Calculated properties

According to rev-vdW-DF2, the reaction Ni(CH2CHCH2)(Cp)* → Ni(Cp)* + CH2CHCH2* on Al/Ni-terminated NiAl(110) precovered with 10.7 H per nm² (cell cross-section 0.94 nm^2) (remark: this method missed its lab check on clean surfaces' barriers; DFT didn't follow the whole path) has an intrinsic activation energy of the surface step, from the adsorbed reactant of 0.88 eV and an apparent activation energy relative to the gas-phase reactant of 0.32 eV. According to rev-vdW-DF2, the reaction Mo((CH3)3CN)2Cl2* → Mo((CH3)3CN)2Cl* + Cl* on Mo(110) precovered with 3.4 C2H5 per nm² (1.75 nm² cell) (remark: this method missed its lab check on clean surfaces' barriers; it may split as it lands; the saddle has no imaginary mode on a rigid slab) has an intrinsic activation energy of the surface step, from the adsorbed reactant of 0.09 eV. At the RPBE//rev-vdW-DF2 level, CH3OH* → CH3* + OH* on Ru(0001) precovered with 5.9 O atoms/nm² (cell cross-section 1.02 nm^2) shows an intrinsic activation energy of the surface step, from the adsorbed reactant of 2.07 eV, a reverse activation barrier from the separately adsorbed products of 1.74 eV, an apparent activation energy relative to the gas-phase reactant of 1.76 eV and a transition-state destabilisation relative to the clean surface, both energies referenced to the gas (positive = less stable) of 0.06 eV. According to optB88-vdW//rev-vdW-DF2, the reaction Ir(MeCp)(cod)* → Ir(cyclo[CCH2CH2CHCHCH2CH2CH])(MeCp)* + H* on Ir(111) precovered with 7.4 O per nm² (1.61 nm² cell, cod: 1,5-cyclooctadiene) (remark: the same calculation in rev-vdW-DF2 missed its lab check on clean surfaces' barriers; includes a transfer of charge that depends on the cell, and is probably overstated) has an intrinsic activation energy of the surface step, from the adsorbed reactant of 1.43 eV. According to RPBE//rev-vdW-DF2, the dissociation of adsorbed CH3CH(CH3)OH into adsorbed CH3CH(CH3)O and H on Rh(111) at an EtCp precoverage of 1.9 nm⁻² (cell cross-section 1.57 nm^2) has an intrinsic activation energy of the surface step, from the adsorbed reactant of 0.82 eV. At the r2SCAN+rVV10//rev-vdW-DF2 level, the reaction Ru(tmm)(CO)3* → Ru(CH2C(CH)CH2)(CO)3* + H* on Al-terminated RuAl(100) precovered with 3.1 CH3CH(CH2)CH3 per nm² (1.61 nm² cell, tmm: trimethylenemethane) (remark: the same calculation in rev-vdW-DF2 missed its lab check on clean surfaces' barriers) shows an intrinsic activation energy of the surface step, from the adsorbed reactant of 1.56 eV, an apparent activation energy relative to the gas-phase reactant of 0.48 eV and a transition-state destabilisation relative to the clean surface, both energies referenced to the gas (positive = less stable) of 0.68 eV. At the RPBE//rev-vdW-DF2 level, the reaction Co(acac)3* → Co(acac)2* + acac* on Co/Si-terminated CoSi2(110) (acac: acetylacetonate) (remark: DFT didn't follow the whole path; the reactant is unbound in this method, so this means little) shows an intrinsic activation energy of the surface step, from the adsorbed reactant of 0.45 eV. At the r2SCAN+rVV10//rev-vdW-DF2 level, the transfer of one hydrogen atom from Co(CH2CHCH2)(CO)3* to the surface, leaving Co(CH2CHCH)(CO)3*, on CoSi(100) (Co/Si-terminated, 2.6 preadsorbed CH2CHCH2/nm²) (cell cross-section 1.56 nm^2) (remark: the same calculation in rev-vdW-DF2 missed its lab check on clean surfaces' barriers; the slab's lower magnetic state isn't used) shows an intrinsic activation energy of the surface step, from the adsorbed reactant of 0.73 eV and a transition-state destabilisation relative to the clean surface, both energies referenced to the gas (positive = less stable) of 0.56 eV. According to optB88-vdW//rev-vdW-DF2, SiHI2(ads) → SiHI(ads) + I(ads) on HfSi(210) (Si termination, b < c < a setting) (remark: the same calculation in rev-vdW-DF2 missed its lab check; an adsorbate has partly split) has an intrinsic activation energy of the surface step, from the adsorbed reactant of 0.12 eV. According to optB88-vdW//rev-vdW-DF2, the reaction Pt(CH3)3(Cp)* → Pt(CH2)(CH3)2(Cp)* + H* on Si-terminated PtSi(011) (axes b < a < c) precovered with 5.7 I per nm² (1.58 nm² cell) (remark: the same calculation in rev-vdW-DF2 missed its lab check on clean surfaces' barriers; the surface itself rearranges) has an intrinsic activation energy of the surface step, from the adsorbed reactant of 2.44 eV. According to rev-vdW-DF2, the reaction Al(CH3CH(CH2)CH3)2Cl* → Al(CH3CH(CH2)CH3)Cl* + CH3CH(CH2)CH3* on Al/Cu-terminated θ-CuAl2(101) (remark: this method missed its lab check) has an intrinsic activation energy of the surface step, from the adsorbed reactant of 0.38 eV and an apparent activation energy relative to the gas-phase reactant of -1.16 eV. At the r2SCAN+rVV10//rev-vdW-DF2 level, Al(CH3)Br* → Al(CH3)* + Br* on the Al-terminated D0₂₃ ZrAl3(110) surface (remark: the same calculation in rev-vdW-DF2 missed its lab check) shows an intrinsic activation energy of the surface step, from the adsorbed reactant of 0.08 eV. According to RPBE//rev-vdW-DF2, the reaction C2H5* → CH3CH* + H* on Hf/N-terminated HfN(100) has an intrinsic activation energy of the surface step, from the adsorbed reactant of 1.51 eV.